## In₂SeS (Pmn2₁, No. 31), -1.6% biaxial strain in the (001) plane
r²SCAN results
calculated VBM–CBM gap: 1.37 eV

## LuSiGeTaO₈ (I-4m2, No. 119)
DFT-LDA results
calculated VBM–CBM gap: 3.45 eV